Formula  Space group  Case  Theory  Remark  Calculated energy band gap [eV]
LaNi2SbN  Cmcm  (100) face, 3.8 Å film  PBEsol+DMFT  -  0.00
TiGeTe4  Cmc2_1  2D sheet, 1 layer  r²SCAN+rVV10+SOC  -  0.54
V3Mo2Pd  P4/mmm  -  PBEsol  -  0.00
Nb6CN2  -  (10-10) film, about 9 Å thick (on the ordered crystal's own axes)  LDA  -  0.00
Tl2ZrBr6  R-3  2D sheet, 1 layer  HSE06  -  3.68
MoPt2  Immm  (110) surface, 11.3 Å film  r2SCAN  -  0.00
MgMnBi2S4Br2  C2/m  (110) face, 11.1 Å film  HISS  not the ground state  2.81
MgScCu2  Fm-3m  (110) face, 8.9 Å film  HSEsol  -  0.00